First-principles data

Crystal; Symmetry; Method; Result
Tl3SeF; P21/m; r2SCAN+rVV10; "nearest-neighbour bond length d(Tl–F) 2.39 angstrom; nearest-neighbour bond length d(Tl–Se) 3.00 angstrom"
ScWIr6; P4/mmm; DFT-r2SCAN; "unscreened free-electron (Drude) plasma energy 5.38 eV; lowest volume plasmon energy Ep 13.68 eV; solar absorptance of an opaque sample 38 %; visible light transmittance of a 10 nm film 9 %; width of the hyperbolic region 0.00 eV; average imaginary part of the interband relative permittivity (800–2500 nm) 34"